DFT results

Task: estimate the r2SCAN result for the (11-20) surface of Fe3CoSi4 (R3) (ending in Si over FeSi and, on the other side, ending in Si over CoSi).
Answer: mean surface energy γ 2.18 J m-2 and mean direction-averaged surface stress (tensile positive) 1.8 N/m